Simulation summary

Compound  Symmetry  System  Functional  Remark  Defect formation enthalpy ΔHf [eV]
CsSrF3 (cesium strontium fluoride)  R-3c, no. 167  neutral Li interstitial (Li_i), relative to the pure elements, supercell of 30 atoms  r2SCAN+D3(BJ)  -  1.7
SrRh2SiGe  I4mm, no. 107  neutral missing Rh atom (VRh), relative to the pure elements, supercell of 25 atoms  r2SCAN+SOC  -  2.4
BeAl2Te4 (beryllium aluminum telluride)  I-4, no. 82  neutral missing Be atom (VBe), relative to the pure elements, supercell of 35 atoms  DFT-r2SCAN  -  2.1
NbW2MoSe8 (niobium tungsten molybdenum selenide)  Cm, no. 8  neutral Nb antisite on the W site (NbW) (site 2 of 2), relative to the pure elements, supercell of 24 atoms  optB88-vdW  doubtful: it includes the strain energy of another functional's geometry  -0.8
Al3PAsSb  C222, no. 21  neutral missing Sb atom (VSb) (site 2 of 2), relative to the pure elements, supercell of 72 atoms  DFT-r2SCAN  -  2.6
TaWMo2N4 (tantalum tungsten molybdenum nitride)  C2, no. 5  neutral W antisite on the Mo site (WMo) (site 2 of 2), relative to the pure elements, supercell of 24 atoms  MACE-MPA-0 (machine-learned potential)  -  0.3
Mo5Pt4 intermetallic  I4/mmm, no. 139  neutral missing Pt atom (VPt), 27-site supercell, μ_Mo at the Mo-rich limit  DFT-PBEsol  -  2.9
YbNi2Si2 (ytterbium nickel silicide)  I4/mmm, no. 139  neutral missing Si atom (VSi), relative to the pure elements, supercell of 25 atoms  DFT-PBEsol  -  3.0
InGa2AlAs4 (indium gallium aluminum arsenide)  I-4, no. 82  neutral Ga antisite on the Al site (GaAl), relative to the pure elements, supercell of 32 atoms  SevenNet-0 (machine-learned potential)  -  0.4
Sn12GeSiO16  P3m1  neutral Li interstitial, 30-atom cell, from the pure elements  DFT (LDA)  doubtful: it includes the strain energy of another functional's geometry  -0.8
Ba2AuO2Br  R-3m, no. 166  neutral Au antisite on the Br site (AuBr), relative to the pure elements, supercell of 24 atoms  DFT-HSE06  -  3.5
Y3PdZn3Si2  P31m  neutral Si vacancy, 27-atom cell, from the pure elements  DFT-PBEsol  -  2.4
Ba2PdSn3 intermetallic  Fmmm, no. 69  neutral missing Pd atom (VPd), relative to the pure elements, supercell of 24 atoms  PET-OMat-S (machine-learned potential)  -  1.3
InAl5Sb6 (indium aluminum antimonide)  Pm, no. 6  neutral missing Sb atom (VSb) (site 6 of 6), relative to the pure elements, supercell of 48 atoms  DFT-HSE06  doubtful: it includes the strain energy of another functional's geometry  4.3
CrB-type nickel monoboride  -  neutral He interstitial (He_i), 24-site supercell, μ_B at the B-rich limit  DFT-PBEsol  -  5.9
NbNiSi2  P4/nmm  neutral Si vacancy (4-fold site), 32-atom cell, from the pure elements  OFR2  doubtful: it includes the strain energy of another functional's geometry  2.9